DFT results

Argon diffusing interstitially in TiSi<sub>2</sub> (space group Cmcm, no. 63) (the diffusing argon pushes a host silicon atom off its site and takes its place along the way) was studied in PBEsol on rescaled r²SCAN geometries (remark: not checked against measurements; the lowest interstitial has a host atom off its site, which may take a high barrier to reach; the small cell strains the interstitial, raising its energy; the small cell strains the saddle, raising its energy; one hop wasn't confirmed by a DFT saddle, so a barrier may be higher; a lower path may have been missed; reaching this path from the most stable site may cost more), where its migration barrier for diffusion along [001] (without zero-point energy) equals 0.97 eV and its migration barrier for diffusion along [001] (with zero-point energy from r2SCAN) equals 0.95 eV. Sulfur diffusing interstitially in RuO<sub>2</sub> (space group P4<sub>2</sub>/mnm, no. 136) was studied in RPBE on rescaled r²SCAN geometries (remark: not checked against measurements; run without spin, though r2SCAN would give the crystal moments; a lower path may have been missed), where its migration barrier for diffusion along [001] (without zero-point energy) equals 1.30 eV and its migration barrier for diffusion along [001] (with zero-point energy from r2SCAN) equals 1.23 eV.